- clean Rh(111), surface Rh atom (bonded to 9 Rh, and to 2 Si of the adsorbate; 0.2 Å above the adsorbate-free surface's top heavy atom) beside reacted Si2H6 (split into H2Si2 (on Rh) and 4 × H (on Rh)), θ = 1.01 nm⁻²: r2SCAN+rVV10 (remark: other products may be lower) shortest bond length Rh-Rh 2.66 Å, longest bond length Rh-Rh 2.79 Å, bond length Rh-Si (to the adsorbate) 2.31 Å